Calculated properties

HISS gives a neutral In vacancy (site 2 of 3) in In3Ga2Al2Sb7 (Cm) (42-atom cell) a theoretical HOMO-LUMO gap of 0.000 eV.